Computed values

Task: estimate the rev-vdW-DF2 result for ScHTeSe (Cmc21).
Answer: formation energy -0.83 eV per atom

Task: estimate the r²SCAN result for W3MoO12 (Pmmm).
Answer: volume 13.8 Å³ per atom

Q: What does GGA-PBEsol give for Hf2RuPdAs2 (I-42d)?
A: The formation energy is -0.76 eV per atom.

Q: What does r²SCAN give for Rb4Te3Se (Pm) (-3% biaxial strain in the (001) plane)?
A: The electron effective mass is 0.95 electron masses.